Task: estimate the r2SCAN ΔSCF on r2SCAN+rVV10 geometries result for a surface Cu atom (bonded to 9 Cu, and to P of the adsorbate; 0.1 Å above the adsorbate-free surface's top heavy atom) beside intact adsorbed PCl3 on pristine Cu(111) (adsorption density 1.14 nm⁻²) (remark: its lab check passed, but had no case like this; at best metastable, as a reacted form is lower).
Answer: binding energy Eb of the copper 2p3/2 level with respect to the Fermi energy after calibration to one experimental line 933.31 eV, XPS chemical shift of Cu 2p3/2 from the substrate component 0.51 eV, initial-state Cu 2p3/2 chemical shift referenced to the substrate signal 0.71 eV and Cu 2p3/2 XPS shift due to final-state effects, measured from the substrate's own peak -0.20 eV